Computed values

The In–Li complex (In_Ga–Li_i) in gallium nitride (GaN) (charge +1, atom: Li with 3 N at 1.89 to 1.95 Å and 6 Ga at 2.29 to 2.43 Å, part of the defect) was studied in PBEsol ΔSCF on r2SCAN geometries (remark: such values missed their lab check, which had only other elements), where its Li 1s XPS chemical shift vs. Li on the Ga site (q = -2) equals 3.55 eV.
Within HSE06 ΔSCF on r2SCAN geometries, the Li–Y complex (Li_Al–Y_Al) in aluminum nitride (AlN) (charge -2, atom: Li with 4 N at 1.99 to 2.12 Å, part of the defect) (remark: such values missed their lab check, which had only other elements) is found to have a Li 1s XPS chemical shift vs. Li on the Al site (q = -2) of 0.07 eV.
Within r2SCAN ΔSCF, the C–Li complex (C_O–Li_i) in α-quartz silica (P3_221) (charge -1, atom: Li with 4 O at 1.76 to 2.19 Å, part of the defect) (remark: such values missed their lab check, which had only other elements) is found to have a ΔEB(Li 1s) relative to Li_i (q = +1) of -2.94 eV, an initial-state Li 1s binding-energy shift with respect to the Li interstitial with charge +1 of -2.96 eV and a final-state relaxation contribution to the Li 1s BE shift (reference: Li interstitial at charge +1) of 0.02 eV.
The Li–S complex (Li_Ga–S_O) in monoclinic gallium oxide (charge +2, on the Ga site with 6 O at 1.94 to 2.07 Å and the O site with 4 Ga at 1.87 to 2.07 Å, atom: Li with 4 O at 1.78 to 2.12 Å, 1 S at 2.30 Å and 2 Ga at 2.58 Å, part of the defect) was studied in PBEsol ΔSCF on r2SCAN geometries (remark: such values missed their lab check, which had only other elements), where its Li 1s XPS chemical shift vs. Li on the Ga site (q = -2) equals 1.40 eV.